Simulation summary

Formula & Space group & Method & Result \\
\hline
Ba3Cu2Al7 & R-3m & r2SCAN & interband ε_2 at 0.5 eV 78; interband ε_2 at 0.75 eV 46; interband ε_2 at 1 eV 39; interband ε_2 at 1.25 eV 28; interband ε_2 at 1.5 eV 25; interband ε_2 at 2 eV 20 \\
Hf2ZrTiN & P4/mmm & r2SCAN & interband ε_2 at 3 eV 15; interband ε_2 at 5 eV 8.4 \\
MgTi2Sn & P4/mmm & r2SCAN & interband ε_2 at 0.5 eV 39; interband ε_2 at 0.75 eV 36; interband ε_2 at 1 eV 29; interband ε_2 at 1.25 eV 24; interband ε_2 at 1.5 eV 27; interband ε_2 at 2 eV 19 \\
CoNi & Pmmn & r2SCAN & interband ε_2 at 3 eV 13; interband ε_2 at 5 eV 4.2 \\
La2YSb3 & Immm & r2SCAN+rVV10 & interband ε_2 at 3 eV 11; interband ε_2 at 5 eV 10 \\
Mg4NiBi & C2/c & r2SCAN & interband ε_2 at 3 eV 17; interband ε_2 at 5 eV 4.0 \\
Sc6Ga2CN & Fm-3m & r2SCAN & interband ε_2 at 3 eV 17; interband ε_2 at 5 eV 8.6 \\
BaPd2Zn2 & Fddd & r2SCAN & interband ε_2 at 0.5 eV 58; interband ε_2 at 0.75 eV 31; interband ε_2 at 1 eV 21; interband ε_2 at 1.25 eV 19; interband ε_2 at 1.5 eV 17; interband ε_2 at 2 eV 14 \\
Pd2In & Pnma & r2SCAN & interband ε_2 at 3 eV 8.3; interband ε_2 at 5 eV 6.0 \\
LaRhIn2 & Cmcm & r2SCAN & interband ε_2 at 0.5 eV 42; interband ε_2 at 0.75 eV 32; interband ε_2 at 1 eV 19; interband ε_2 at 1.25 eV 17; interband ε_2 at 1.5 eV 17; interband ε_2 at 2 eV 22 \\
Ba2AuGa5 & Cmcm & r2SCAN & interband ε_2 at 3 eV 15; interband ε_2 at 5 eV 5.4 \\
BaSrSb4 & Pm & r2SCAN+rVV10 & interband ε_2 at 0.5 eV 11; interband ε_2 at 0.75 eV 8.1; interband ε_2 at 1 eV 9.3; interband ε_2 at 1.25 eV 18; interband ε_2 at 1.5 eV 17; interband ε_2 at 2 eV 14 \\